At the HSE06@PBE level, hexagonal SnSiO4 in P63mc, hexagonal shows a calculated energy gap of 4.90 eV.
According to SevenNet-0+D3(BJ) (machine-learned potential), HfPtS4 in P2/m (-2.4% biaxial strain in the (100) plane) has an atomic volume of 18.4 Å^3/atom.
According to GGA-PBEsol, an isolated sheet of Bi2Sb2SeTe5 (+0.75% uniaxial strain along the shortest lattice vector) has a calculated energy gap of 0.63 eV.
According to GGA-PBEsol, cubic AgCu2In in F-43m, cubic (external pressure of 4 GPa) has an atomic volume of 14.6 Å^3/atom.